Compound & Case & Functional & Remark & Bond length I-Hf (to the surface) [Å] & Height above the adsorbate-free surface's top heavy atom [Å] \\
\hline
hydroxyl-covered monoclinic HfO2(-111) with OH densities of 2.3 nm⁻² (terminal) and 2.3 nm⁻² (bridging) & I atom (bonded to Hf of the surface) of intact adsorbed SiI4, adsorbed at an areal density of 0.76/nm² & r2SCAN+rVV10 & partly dissociated, with a bond stretched by over 18%; at best metastable, as a reacted form is lower & 3.11 & 1.5 \\